Simulation summary

At the DFT-PBEsol level, CsKTeSe in P3m1 (ε_[11-20] = -1.2%, uniaxial) shows a hole conductivity effective mass (directional harmonic mean) of 1.503 m_0, a ΔE vs. the undeformed cell of 0.338 meV atom⁻¹ and a uniaxial stress (+ tensile, − compressive) of -0.186 GPa.
According to r2SCAN+D3(BJ), C6H11AuCl2S3 in P2_12_12_1 (uniaxial ε_[001] = +2%, ε⊥ = 0) has a hole conductivity effective mass (directional harmonic mean) of 4.904 m_0, a ΔE vs. the undeformed cell of 0.301 meV atom⁻¹ and a uniaxial stress (+ tensile, − compressive) of 0.375 GPa.
According to rev-vdW-DF2, IrTeBr in P3m1 has a hole conductivity effective mass (directional harmonic mean) of 0.767 m_0, a Voigt–Reuss–Hill shear modulus of 18.72 GPa, a Hill Young's modulus EH of 47.64 GPa, an elastic stiffness coefficient c11 of 111.5 GPa and an elastic stiffness coefficient c12 of 37.93 GPa.
At the DFT-PBEsol level, InAl5P6 in C222 (-2.25% (001) biaxial strain, out-of-plane dimension fixed) shows a hole conductivity effective mass (directional harmonic mean) of 0.346 m_0, a ΔE vs. the undeformed cell of 13.15 meV atom⁻¹ and a mean in-plane stress (negative in compression) of -4.591 GPa.
At the r2SCAN+D3(BJ) level, C17H22B10 in P-1 (P = 0.5 GPa) (remark: doubtful) shows a hole conductivity effective mass (directional harmonic mean) of 4.181 m_0.
According to DFT (r2SCAN), LiTlO in C2/m has a hole conductivity effective mass (directional harmonic mean) of 0.688 m_0.
According to PBEsol+D3(BJ), NaBiS2 in Cmmm (remark: doubtful) has a hole conductivity effective mass (directional harmonic mean) of 1.242 m_0.
At the DFT (LDA) level, chlorine in Cmce shows a hole conductivity effective mass (directional harmonic mean) of 2.226 m_0.
At the mBEEF level, Cs2AlH5 in P4/mmm shows a hole conductivity effective mass (directional harmonic mean) of 1.215 m_0.
According to SOGGA, KBaAs in F-43m (remark: doubtful) has a hole conductivity effective mass (directional harmonic mean) of 1.129 m_0.
According to DFT (r2SCAN), brookite (titanium dioxide) has a hole conductivity effective mass (directional harmonic mean) of 1.502 m_0 and a 50th-percentile optical transition energy of 5.686 eV. As measured, TiO2 (anatase, I41/amd) has a hole mass of 0.8 m_e (298 K).
At the vdW-DF2 level, Lu2ScAlO6 in C2/m shows a hole conductivity effective mass (directional harmonic mean) of 1.322 m_0.
At the AK13 level, Cu4Sc4Se7S in Imm2 shows a hole conductivity effective mass (directional harmonic mean) of 1.331 m_0.
According to HSE06+D3(BJ), C20H17ClN2O4 in P1 (P = 1.5 GPa) (remark: doubtful) has a hole conductivity effective mass (directional harmonic mean) of 2.685 m_0.
According to HISS, NiCo2HfO6 in R3 has a hole conductivity effective mass (directional harmonic mean) of 5.420 m_0 and a largest atomic spin magnetic moment of 1.744 Bohr magnetons.
According to DFT (r2SCAN), CaInAlSe4 in I-4 ((100) plane strained biaxially by -2%) has a hole conductivity effective mass (directional harmonic mean) of 1.081 m_0, a ΔE vs. the undeformed cell of 3.305 meV atom⁻¹ and a mean in-plane stress (negative in compression) of -0.914 GPa.
At the DFT-PBEsol level, Ag3TiF7 in Cm (remark: doubtful) shows a hole conductivity effective mass (directional harmonic mean) of 3.982 m_0.
At the DFT (r2SCAN) level, double perovskite LiLa2TaO6 (P = 3 GPa) (remark: doubtful) shows a hole conductivity effective mass (directional harmonic mean) of 1.494 m_0.
According to DFT (LDA), boron monoselenide in Fmm2 has a hole conductivity effective mass (directional harmonic mean) of 0.644 m_0.
At the DFT (LDA) level, PdS6Br2 in P-1 (uniaxial ε_[001] = +1%, ε⊥ = 0) shows a hole conductivity effective mass (directional harmonic mean) of 1.315 m_0.
At the DFT-PBEsol level, Li7TaO6 in R3 ((10-10) plane strained biaxially by -0.5%) shows a hole conductivity effective mass (directional harmonic mean) of 1.142 m_0, a ΔE vs. the undeformed cell of 0.377 meV atom⁻¹ and a mean in-plane stress (negative in compression) of -0.946 GPa.
At the DFT-PBEsol level, BaSrSc4O8 in P1 (remark: doubtful) shows a hole conductivity effective mass (directional harmonic mean) of 3.544 m_0.
According to DFT-PBEsol, CsKSnF6 in P312 (remark: doubtful) has a hole conductivity effective mass (directional harmonic mean) of 3.809 m_0.
At the DFT-PBEsol level, orthorhombic strontium zirconate in Pnma (remark: doubtful) shows a hole conductivity effective mass (directional harmonic mean) of 3.662 m_0.